DFT results

Q: What does DFT-PBEsol give for the band of the O-H stretch of weakly hydrogen-bonded OH bonded to Si (mixed with the O-H stretch of hydrogen-bonded OH bonded to Hf; one mode per cell) at the reacting site after the step O-HfBr3* + H2O → O-HfBr2(OH)* + HBr (earlier: HfBr4 binds at O-H and loses Br as HBr) on α-cristobalite SiO2(101) slab bearing 4.9 single silanols (≡Si-OH) per square nanometer of surface (in-plane cell area of 1.6 nm²) (remark: the product may have lower forms)?
A: The avg. bond length (stretching bonds) is 0.988 Å.